| Compound | Symmetry | Method | Remark | Average volume per atom [Å3/atom] |
|---|---|---|---|---|
| Hg$_{2}$ZnCdS$_{4}$ | Cm | PBEsol | - | 23.6 |
| Mg3MnO4 | I4/mmm | r²SCAN | not the ground state | 9.8 |
| Ga$_{2}$Al$_{8}$P$_{4}$Sb$_{5}$As | C2 | MACE-MPA-0 (machine-learned potential) | - | 25.1 |
| ZrTi$_{2}$V$_{6}$Mn$_{3}$ | Immm | PBEsol | - | 13.3 |